Simulation summary

[r2SCAN] RbNa2PdO2 (Pnnm): average Bader volume per Rb atom = 26.3 Å³, average Bader volume per Na atom = 9.3 Å³, average Bader volume per Pd atom = 30.1 Å³, average Bader volume per O atom = 18.8 Å³
[r2SCAN] ordered NiSb1.5As0.5 (Pm, no. 6): average Bader volume per Ni atom = 13.5 Å³, average Bader volume per Sb atom = 23.8 Å³, average Bader volume per As atom = 21.1 Å³